Calculated properties

compound	symmetry	system	theory	result	lab value
HfAlC2	P4/mmm	-1.2% uniaxial strain along [001]	PBEsol	density of states within about 0.2 eV of the Fermi energy 0.588 states/eV per atom; average vF 4.459 10⁵ m/s; E_strained − E_unstrained 1.600 meV per atom; uniaxial stress (+ tensile, − compressive) -3.852 GPa	-
PdKCsO2	C2/m, monoclinic	-	HISS	calculated lowest direct bandgap 4.260 eV	-
AlMgPSe	R3m, rhombohedral	-	TPSS	calculated lowest direct bandgap 2.717 eV	-
Sc2Rb2F4Br3Cl	I4mm, tetragonal	-	r2SCAN	cell volume per atom 24.8 Å3/atom	-
Ni2ZrP2	P-3m1, trigonal	-	LDA	density of states within about 0.2 eV of the Fermi energy 0.739 states/eV per atom	-
Zr2S	P-3m1, trigonal	-	r2SCAN	K0 127 GPa	-
CoPt3	Pm-3m	-3% biaxial strain in the (001) plane	LDA	density of states within about 0.2 eV of the Fermi energy 1.424 states/eV per atom; average vF 3.086 10⁵ m/s; spin polarization P close to the Fermi level -41.87 %; highest spin magnetic moment among all atomic sites 1.932 Bohr magnetons	unstrained CoPt3 (L1_2 ordered, Pm-3m): ordered moment 1.64 μB (for Co, bulk, chemically ordered, polarized neutron scattering)
In2Sc2YN5	Cm, monoclinic	+4.5% biaxial strain in the (001) plane, other dimensions held	r2SCAN	E_strained − E_unstrained 63.21 meV per atom; half-trace of the in-plane stress tensor (compression negative) 15.91 GPa	-